Task: estimate the PBE0-D3(BJ)//ωB97X-D3(BJ) result for gaseous Rh(EtCp)(cod) (name: (1,5-cyclooctadiene)(ethylcyclopentadienyl)rhodium) (remark: not checked against measurements; the ion is at best metastable).
Answer: adiabatic electron affinity (AEA) -0.31 eV and E(neutral) − E(anion) at the anion's equilibrium geometry 0.24 eV

Task: estimate the r2SCAN-D4//ωB97X-D3(BJ) result for gaseous BCl2(NEt2) (name: dichloro(diethylamino)borane) (remark: not checked against measurements; the ion is at best metastable; a dipole-bound anion wouldn't show in this basis).
Answer: adiabatic electron affinity (AEA) -0.50 eV